We ran GW (G0W0@PBEsol) on scandium aluminate (space group R3c) and found that its calculated minimum direct band gap is 7.486 eV. When vacancy-ordered double perovskite rubidium hexabromostannate is calculated with HSE06@PBE, the calculated minimum direct band gap is 2.199 eV.